Formula  Symmetry  System  Functional  Remark  Substitution energy [eV]
GeSb4S7  P21/m, #11  Cl(S) center (site 6 of 7), 1 in 28  optB88-vdW  doubtful: it includes the strain energy of another functional's geometry  -0.06
Co3Si  P63/mmc, #194  Ru(Si) center, 1 in 6  r2SCAN+SOC  -  1.99
LaRu4Cu3O12  Im-3, #204  P(O) center, 1 in 24  DFT-HSE06  doubtful: this method may have relaxed the cell to another structure than the given one  1.98
ScAuIn5  P4/mmm, #123  Hg(In) center (11-fold site), 1 in 20  PET-OMat-S (machine-learned potential)  -  -0.01
ordered Hf0.75Ti0.25O2  P-43m, #215  N(O) center (3-fold site), 1 in 16  DFT-r2SCAN  -  5.41
Zr10Si7  P-31m, #162  As(Si) center (6-fold site), 1 in 21  MACE-MPA-0 (machine-learned potential)  -  -0.91
Hf2NbMo3  R-3m, #166  W(Hf) center, 1 in 8  DFT-HSE06  doubtful: it includes the strain energy of another functional's geometry  1.22
SC16 GaAs  Pa-3, #205  Li(Ga) center, 1 in 32  rev-vdW-DF2  doubtful: it includes the strain energy of another functional's geometry  0.07